Computed values

[harmonic transition-state theory on RPBE//rev-vdW-DF2] the reaction Ta(NH)Br3* → TaBr3* + NH* on N-terminated ε-TaN(10-11) (remark: the saddle has no imaginary mode on a rigid slab; the barrier may be too low, as DFT didn't follow the whole path): log10 kf(200 °C) in s⁻¹ = 8.4, log10 kf(300 °C) in s⁻¹ = 9.2, log10 kf(400 °C) in s⁻¹ = 9.7, log10 of the reverse rate constant in s⁻¹ at 300 °C, per site at unit coverages = 7.4
[HSE06 hybrid DFT] O at an interstitial site in low-density amorphous InGaZnO4, ρ = 4.75 g cm⁻³, at a site where it rests at charge 0 as a peroxide ion, with O bonded to Ga at 1.86 Å, and O bonded to Zn at 1.97 Å, In at 2.14 Å, Fermi level at the conduction band minimum, against ½O2 (remark: a learned potential made the glass; not checked against measurements, and a related check on crystals missed; one site in one model): formation energy in charge state 0 = 0.89 eV, formation energy in charge state -2 = -0.97 eV